DFT results

At the r²SCAN-D4//PBE0-D3(BJ) level, the gas-phase reaction Cu(hfac)(PF3) → Cu(hfac) + PF3 (hfac: hexafluoroacetylacetonato) (remark: this method missed its lab check) shows a bond dissociation enthalpy (BDE) at 298 K of 175.2 kJ mol⁻¹.

According to PBE0-D3(BJ), the gas-phase reaction Mg(Me-amd)2 → Mg(Me-amd) + Me-amd (Me-amd: N,N'-dimethylacetamidinato) (remark: not checked against measurements) has a bond dissociation enthalpy (BDE) at 298 K of 410.5 kJ mol⁻¹ and an entropy of reaction, ΔS_rxn (T = 298 K, P = 1 bar) of 194 J/(mol K).

According to PBE0-D3(BJ), the gas-phase reaction TaCpCl4 → TaCl4 + Cp (remark: not checked against measurements) has a bond dissociation enthalpy (BDE) at 298 K of 275.4 kJ mol⁻¹ and an entropy of reaction, ΔS_rxn (T = 298 K, P = 1 bar) of 233 J/(mol K).

At the ωB97M-V//PBE0-D3(BJ) level, the gas-phase reaction TiBr → Ti + Br (remark: a ground state's spin is unsure) shows a bond dissociation enthalpy (BDE) at 298 K of 351.5 kJ mol⁻¹, a reaction Gibbs energy, Δ_rG, at T = 298 K and p = 1 bar of 324 kJ mol⁻¹, a reaction Gibbs energy, Δ_rG, at T = 500 K and p = 1 bar of 305 kJ mol⁻¹ and a reaction Gibbs energy, Δ_rG, at T = 700 K and p = 1 bar of 286 kJ mol⁻¹.